{"formula": "wurtzite gallium(III) nitride", "case": "gallium-site manganese next to gallium-site cadmium, charge +1, spin 1, about Cs symmetry, nucleus: Ga with 4 N at 1.92 to 2.01 Å, 3.22 Å from the atom with the most spin, mean of 2 alike", "xc": "DD-PBE0 on HSE06 geometries", "remark": "the isotropic part lacks core polarization", "isotropic ⁶⁹Ga hyperfine coupling a [MHz]": 25.3, "axial ⁶⁹Ga hyperfine coupling b (A∥ = a + 2b) [MHz]": 2.19}
{"formula": "beta-gallia", "case": "gallium-site lithium next to oxygen-site carbon, charge +1, spin 1/2, on the Ga site with 6 O at a mean 2.00 Å and the O site with 4 Ga at a mean 2.01 Å, about Cs symmetry, nucleus: Ga with 3 O at 1.83 to 1.84 Å and 1 C at 2.01 Å, 2.01 Å from the atom with the most spin", "xc": "r2SCAN on HSE06 geometries", "remark": "this charge is never the stable one; the isotropic part lacks core polarization; in a test radical the isotropic part was over 25% off the all-electron value", "isotropic ⁶⁹Ga hyperfine coupling a [MHz]": 415, "axial ⁶⁹Ga hyperfine coupling b (A∥ = a + 2b) [MHz]": 17.5}